Calculated properties

crystal, symmetry, theory, result, measured
Li4C4Bi, No. 164, DFT (r2SCAN), crystal density 3.71 g/cm³; atomisation energy per atom 4.56 eV per atom; density of states at the Fermi energy 0.233 per eV per atom, -
Li6Os8Rh7 intermetallic, No. 164, DFT (r2SCAN), crystal density 13.15 g/cm³; energy relative to the most stable decomposition products 30 meV atom⁻¹; atomisation energy per atom 5.43 eV per atom; density of states at the Fermi energy 0.59 per eV per atom, -
arsenolite (As4O6), No. 227, r2SCAN+rVV10, crystal density 4.03 g/cm³; energy relative to the most stable decomposition products 8 meV atom⁻¹; atomisation energy per atom 4.23 eV per atom, "density 3.851 g/cm³ (arsenolite (cubic), 323 K), cohesive energy 4.1007 eV per atom (arsenolite, 0 K)"
Cs2SiICl3, No. 62, r2SCAN+rVV10, crystal density 3.35 g/cm³; energy relative to the most stable decomposition products 152 meV atom⁻¹; atomisation energy per atom 3.26 eV per atom, -